Computed values

With r²SCAN+U, we obtain for wurtzite CoO a ΔE<sub>f</sub> of -1.23 eV atom⁻¹. Experimentally, CoO (Fm-3m) has a formation enthalpy of -237.9 kJ/mol.

With r²SCAN+rVV10, we obtain for a random alloy of Zr<sub>0.9</sub>Hf<sub>0.1</sub>S<sub>3</sub> (space group P2<sub>1</sub>/m) a ΔE<sub>f</sub> of -1.43 eV atom⁻¹.

Calculations on SnTeSe<sub>4</sub> (space group P2/m) with r²SCAN+rVV10 yield a ΔE<sub>f</sub> of -0.21 eV atom⁻¹.

With r²SCAN+rVV10, we obtain for SrMgSbBr (space group R-3m) a ΔE<sub>f</sub> of -1.47 eV atom⁻¹.

Calculations on TiBi<sub>12</sub>O<sub>20</sub> (space group I23) with r2SCAN meta-GGA yield a ΔE<sub>f</sub> of -1.49 eV atom⁻¹.

Calculations on AgBS<sub>2</sub> (space group R3c) with r2SCAN meta-GGA yield a ΔE<sub>f</sub> of -0.37 eV atom⁻¹.

Calculations on a random alloy of Sr<sub>2</sub>V<sub>0.25</sub>Rh<sub>0.75</sub>O<sub>4</sub> (space group I4/mmm) with r²SCAN+U yield a ΔE<sub>f</sub> of -2.50 eV atom⁻¹.

With r2SCAN meta-GGA, we obtain for a random alloy of MnIr<sub>0.5</sub>Pt<sub>0.5</sub> (space group P4/mmm) a ΔE<sub>f</sub> of -0.58 eV atom⁻¹.

With r2SCAN meta-GGA, we obtain for NiBi<sub>12</sub>O<sub>20</sub> (space group I23) a ΔE<sub>f</sub> of -1.23 eV atom⁻¹.

Calculations on V<sub>2</sub>CaO<sub>4</sub> (space group P2<sub>1</sub>/c) with r²SCAN+U yield a ΔE<sub>f</sub> of -2.81 eV atom⁻¹.

With r2SCAN meta-GGA, we obtain for a random alloy of La<sub>0.25</sub>Fe<sub>0.75</sub>Pd<sub>3</sub> (space group Pm-3m) a ΔE<sub>f</sub> of -0.27 eV atom⁻¹.

With r2SCAN meta-GGA, we obtain for a random alloy of Ti0.5Cr1.5GeC (space group P63/mmc) a ΔE<sub>f</sub> of -0.25 eV atom⁻¹.

With r²SCAN+U, we obtain for bonaccordite (Ni<sub>2</sub>FeO<sub>5</sub>B) a ΔE<sub>f</sub> of -1.80 eV atom⁻¹.

Calculations on Hf5C4N (space group Immm) with r2SCAN meta-GGA yield a ΔE<sub>f</sub> of -1.30 eV atom⁻¹.

Calculations on CrGeSe3 (space group P21/m) with r²SCAN+rVV10 yield a ΔE<sub>f</sub> of -0.53 eV atom⁻¹.

Calculations on Zn<sub>2</sub>LaCa<sub>2</sub>Ge<sub>2</sub> (space group R-3m) with r²SCAN+rVV10 yield a ΔE<sub>f</sub> of -0.60 eV atom⁻¹.

With r2SCAN meta-GGA, we obtain for a random alloy of AgSc<sub>0.267</sub>Al<sub>0.733</sub>O<sub>2</sub> (space group R-3m) a ΔE<sub>f</sub> of -2.24 eV atom⁻¹.

With r2SCAN meta-GGA, we obtain for a random alloy of Y5Si1.5Ga1.5 (space group P63/mcm) a ΔE<sub>f</sub> of -0.69 eV atom⁻¹.

Calculations on a random alloy of PtTe1.48S0.52 (space group P-3m1) with r²SCAN+rVV10 yield a ΔE<sub>f</sub> of -0.38 eV atom⁻¹.

With r2SCAN meta-GGA, we obtain for a random alloy of SrZr<sub>0.625</sub>Hf<sub>0.375</sub>O<sub>3</sub> (space group I4/mcm) (remark: The cell didn't keep the structure that is given, since the atoms of one kind of site moved 0.36 Å together, so its values are those of a distorted form) a ΔE<sub>f</sub> of -3.61 eV atom⁻¹.

With r2SCAN meta-GGA, we obtain for TaTiC<sub>2</sub> (space group P4/mmm) a ΔE<sub>f</sub> of -0.90 eV atom⁻¹.

With r2SCAN meta-GGA, we obtain for IrCa<sub>2</sub>O<sub>4</sub> (space group Cmmm) a ΔE<sub>f</sub> of -2.25 eV atom⁻¹.

With r2SCAN meta-GGA, we obtain for a random alloy of Co<sub>0.733</sub>Fe<sub>0.267</sub>Ti<sub>2</sub>S<sub>4</sub> (space group C2/m) a ΔE<sub>f</sub> of -1.34 eV atom⁻¹.

Calculations on a random alloy of V<sub>0.75</sub>Ta<sub>2.25</sub>B<sub>2</sub> (space group P4/mbm) with r2SCAN meta-GGA yield a ΔE<sub>f</sub> of -0.71 eV atom⁻¹.

Calculations on C<sub>13</sub>H<sub>12</sub>Br<sub>2</sub>N<sub>4</sub>OPb (space group P-1) with r²SCAN+rVV10 yield a ΔE<sub>f</sub> of -0.14 eV atom⁻¹.

Calculations on a random alloy of Rh<sub>0.5</sub>Fe<sub>1.5</sub>O<sub>3</sub> (space group R-3c) with r²SCAN+U yield a ΔE<sub>f</sub> of -1.50 eV atom⁻¹.

With r2SCAN meta-GGA, we obtain for a random alloy of Sr<sub>1.25</sub>Ba<sub>0.75</sub>SiO<sub>4</sub> (space group Pnma) a ΔE<sub>f</sub> of -3.27 eV atom⁻¹.

With r2SCAN meta-GGA, we obtain for a random alloy of Zn<sub>0.75</sub>Cr<sub>0.25</sub>Pt<sub>3</sub> (space group Pm-3m) a ΔE<sub>f</sub> of -0.37 eV atom⁻¹.

Calculations on IrSr<sub>4</sub> (space group Cmce) with r²SCAN+rVV10 yield a ΔE<sub>f</sub> of -0.12 eV atom⁻¹.

Calculations on a random alloy of MoIr0.733Rh0.267 (space group Pmma) with r2SCAN meta-GGA yield a ΔE<sub>f</sub> of -0.30 eV atom⁻¹.

With r2SCAN meta-GGA, we obtain for V<sub>3</sub>Mn<sub>3</sub>Ag<sub>2</sub>O<sub>12</sub> (space group C2/c) a ΔE<sub>f</sub> of -2.08 eV atom⁻¹.

With r²SCAN+rVV10, we obtain for MnCoTe (space group Cmcm) a ΔE<sub>f</sub> of -0.07 eV atom⁻¹.